When a sheet of HfSe2 is calculated with HSE06, the calculated min. direct gap is 2.243 eV.
When rhombohedral BiAgSe₂ (R-3m) ((11-20) in-plane biaxial strain of +2.4%) is calculated with PBE, the calculated min. direct gap is 0.856 eV.
When GaScN₂ (R-3m) (using the ScInN₂ cell parameters) is calculated with LDA, the calculated min. direct gap is 1.966 eV.
We ran HSE06 on YI₃ (P-31m) and found that its calculated min. direct gap is 3.720 eV.